With HSE06, we obtain for Ca$_6$SeS$_5$ in C2/m an average distance from S to its 6 nearest neighbors of 2.861 Å.
Calculations on Ga$_4$BAs$_5$ in R3m with r²SCAN yield a ΔH$_f$ of -0.26 eV atom⁻¹.
In experiments on unstrained SrO (Fm-3m), the refractive index is 1.87 (average index). Calculations on rock-salt SrO (+1.6% (001) biaxial strain, out-of-plane dimension fixed) with HSE06+BSE yield a 589 nm refractive index with excitonic contributions included of 2.081.
With OFR2, we obtain for the magnesium scandium aluminum oxide Mg$_2$ScAl$_3$O$_8$ in R$\bar{3}$m an energy of mixing ΔE$_{mix}$ (reference states: MgAl$_2$O$_4$ and MgSc$_2$O$_4$, both in space group Fd$\bar{3}$m) of 36.72 meV/atom.
Calculations on the magnesium lead iodide MgPb$_2$I$_6$ in C2/m with LDA yield a V/N of 37.6 Å³ per atom.
Calculations on Pb$_4$P$_2$IBr in P2/m with PET-MAD-S 1.6 (machine-learned potential) yield a Voigt–Reuss–Hill shear modulus of 17.29 GPa, a Young's modulus (Voigt–Reuss–Hill average) of 45.02 GPa, a Poisson's ratio (Hill) of 0.302, a v$_L$ (polycrystal) of 2.866 km/s, a polycrystalline shear wave velocity of 1.527 km/s and a θ$_D$^el of 162.2 K.
With vdW-DF3-opt1, we obtain for intermetallic Zr$_4$W in P$\bar{1}$ a density of states within about 0.4 eV of the Fermi energy of 1.272 states/eV per atom.
With HSE06, we obtain for TaNbCN in P-3m1 a C33 of 726.9 GPa, a C44 of 210.4 GPa, a Poisson's ratio (Hill) of 0.229, a v$_L$ (polycrystal) of 7.367 km/s, a polycrystalline shear wave velocity of 4.370 km/s and a θ$_D$^el of 644.9 K.
Calculations on SrCaIr$_2$Fe$_2$Sn$_4$ in C222 with r²SCAN (remark: not the ground state; without LO-TO splitting) yield an ω$_{max}$(Γ) of 232 1/cm.
With PBEsol, we obtain for intermetallic TaMoPd$_{10}$ in C2/m a ΔH$_f$ of -0.26 eV atom⁻¹.
Calculations on TiSiO$_4$ in Cmmm with vdW-DF3-opt1 yield a polycrystalline shear wave velocity of 5.904 km/s and a θ$_D$^el of 933.4 K.
With HSE06, we obtain for BePbZnCdS$_4$ in I$\bar{4}$ a V/N of 22.2 Å³ per atom.
With SevenNet-l3i5 (machine-learned potential), we obtain for Ca2CuB in R3m a ΔH$_f$ of 0.04 eV atom⁻¹.
Calculations on the sodium lanthanum indium telluride NaLa$_2$InTe$_4$ in P2/m with r²SCAN yield a m$_h$* (harmonic average over directions) of 0.271 m₀.
With r2SCANh, we obtain for Sn3GeS2Se6 in P3m1 (-1.6% biaxial strain in the (0001) plane) a computed band gap of 0.59 eV.
With MGGAC, we obtain for the cesium sodium tantalum oxide CsNaTa$_2$O$_6$ in Fm$\bar{3}$m a CBM effective mass of 0.43 m₀.
With r²SCAN, we obtain for SnPbGe$_3$Si$_3$ in Pm (remark: without LO-TO splitting) an ω$_{max}$(Γ) of 394 1/cm.
With RPA@PBEsol, we obtain for intermetallic NbAgNi$_4$ in F$\bar{4}$3m (remark: doubtful: it includes the strain energy of another functional's geometry) a ΔH$_f$ of -0.11 eV atom⁻¹.
Calculations on Y$_2$VPO$_8$ in I$\bar{4}$m2 with PBEsol yield a static dielectric constant of 10.4.
With HSE06, we obtain for Tl$_3$In$_2$Cl$_2$Br$_3$ in Cm (-2.4% equibiaxial strain in (001)) a lowest optical phonon frequency at Γ (imaginary shown as negative) of 25.20 1/cm.
With LDA, we obtain for MgY2ScN in P4/mmm a V/N of 20.3 Å³ per atom.
Calculations on VF$_2$Cl$_2$ in P2/c (external pressure of 1.5 GPa) with HSE06+D3(BJ) yield a total magnetic moment per atom of 0.20 μB per atom.
With r²SCAN, we obtain for intermetallic ScNi$_4$Ga in Cmmm a lowest optical phonon frequency at Γ (imaginary shown as negative) of 93.95 1/cm.
With HSE06, we obtain for intermetallic CuPtAgAl in F$\bar{4}$3m a density of states within about 0.2 eV of the Fermi energy of 0.259 states/eV per atom and an average Fermi velocity of 13.07 10⁵ m/s.